Calculated properties

Calculations on Cu1 Fe1 O5 Rh2 in No. 187 (element: Fe) with PBEsol+U+V yield an average linear-response Hubbard U of 6.53 eV, a metal–ligand Hubbard ⟨V⟩ (LR) of 1.35 eV and a d-state share of the valence band edge calculated with PBEsol+U+V of 77 %.
With PBEsol+U+V, we obtain for F1 H3 O19 P4 V6 in No. 1 (element: V) an average linear-response Hubbard U of 6.39 eV, a metal–ligand Hubbard ⟨V⟩ (LR) of 1.23 eV and a d-state share of the valence band edge calculated with PBEsol+U+V of 72 %.